DFT results

When VW3S4Se4 (P3m1) is calculated with PBE+D3(BJ), the average volume per atom is 18.4 A^3/atom.
We ran DFT (PBE) on calcite-type cobalt(II) carbonate and found that its largest atomic spin magnetic moment is 2.500 μB.
We ran DFT (PBEsol) on yttrium platinum bismuthide (YPtBi) (P4<sub>2</sub>/mmc) and found that its heat of formation is -0.72 eV per atom.
We ran DFT (PBEsol) on Ga6P2As3Sb (P3m1) and found that its heat of formation is -0.05 eV per atom.
We ran SevenNet-l3i5 (machine-learned potential) on BaLaRu2O6 (Fm-3m) and found that its isotropic shear modulus μ (Hill approximation) is 56.09 GPa, its VRH Young's modulus is 151.7 GPa, its elastic modulus C<sub>11</sub> is 258.3 GPa, its elastic modulus C<sub>12</sub> is 126.9 GPa, its elastic modulus C<sub>44</sub> is 50.46 GPa and its Poisson's ratio (Voigt–Reuss–Hill average) is 0.352.
We ran r2SCAN meta-GGA on titanium monophosphide (TiP) (Fm-3m) (starting from the halite prototype) (remark: doubtful: it includes the strain energy of another functional's geometry) and found that its heat of formation is -1.21 eV per atom. As measured, TiP (hexagonal, P63/mmc) has a formation enthalpy of -283 kJ/mol (298 K).
When Ga<sub>2</sub>Ge<sub>4</sub>O<sub>11</sub> (P-1) is calculated with r2SCAN+rVV10, the effective mass of electrons is 0.38 m_e.
We ran r2SCAN meta-GGA on a 2D sheet of PtS<sub>2</sub>Se<sub>2</sub>Zr (under an in-plane biaxial strain of +0.75%) and found that its directionally averaged hole effective mass (harmonic mean) is 0.748 m_e, its energy relative to the unstrained structure is 1.035 meV/atom and its avg. in-plane σ<sub>2D</sub> (tension > 0) is 0.628 N/m.